Simulation summary

Compound, Space group, Functional, Average DOS within approximately ±0.2 eV of the Fermi level [states/eV per atom]
Ga3B2P3Sb2, R3m, DFT-HSE06, 0.084